Simulation summary

Q: What does DFT (PBEsol) give for manganese gallium oxide (Fd-3m, No. 227)?
A: The computed band gap E<sub>g</sub> is 0.79 eV.

Task: estimate the DFT (PBE) result for AgAl (P-6m2) (+0.8% biaxial strain in the (0001) plane).
Answer: computed band gap E<sub>g</sub> 0.00 eV